a 2-atom Ru cluster on bare InP(110), lowest form found, including any reaction with the surface by DFT-PBEsol (remark: the same calculation in r2SCAN+rVV10 missed its lab check; may include a change of the surface itself; an atom lies within the surface; it reacts with the surface, and a lower structure may well be missing) => −E_form per atom of the adsorbed cluster, relative to isolated adatoms (positive = stable) 0.40 eV